Computed values

Compound, Space group, System, Functional, Remark, Result
tetragonal Os₂Al₃, I4/mmm, -, PBEsol + Boltzmann transport, the same calculation in r2SCAN missed its lab check, "ρph along the a axis at 295 K 10.3 μΩ-cm; electrical resistivity due to phonon scattering at 295 K, current along c 41.7 μΩ-cm; ρph,avg at 295 K (average over directions) 13.7 μΩ-cm"
Sr₂TiO₄ (Ruddlesden-Popper), -, "biaxially strained (001) film, ε = +1%, space group I4/mmm", LDA, not checked against measurements, deformation energy vs. the unstressed lattice 17.0 meV per formula unit; mean biaxial stress (negative if compressive) 2.9 GPa
Si (Fd-3m) with Ga on 0.463% of the Si sites (2.3×10²⁰ cm⁻³), -, "periodic array of neutral dopants, at the undoped r2SCAN lattice, no spin-orbit coupling", LAK on r²SCAN geometries, not checked against measurements, "doping-induced valence band edge shift (aligned at the host cores) 0.060 eV; unfolded spectral weight of the valence band maximum 94 %; atom-projected weight of Ga at the valence band edge EV 3.0 %; energy shift of the bottom of the conduction band on doping, with the cores of the host atoms lined up 0.018 eV; conduction-band-edge spectral weight after doping 99 %; Ga contribution to the conduction band minimum 0.3 %"
vapor-phase ligand metathesis of Rh(CH₂CHCH₂)₃ with AlI₃ giving Rh(CH₂CHCH₂)₂I and Al(CH₂CHCH₂)I₂, -, -, ωB97M-V//ωB97X-D3(BJ), not checked against measurements, ΔrH(298 K) 39.6 kJ mol⁻¹; molar Gibbs energy change on reaction at 100 °C and a pressure of 1 bar 26.0 kJ mol⁻¹; molar Gibbs energy change on reaction at 200 °C and a pressure of 1 bar 23.0 kJ mol⁻¹; molar Gibbs energy change on reaction at 300 °C and a pressure of 1 bar 20.1 kJ mol⁻¹; molar Gibbs energy change on reaction at 400 °C and a pressure of 1 bar 17.3 kJ mol⁻¹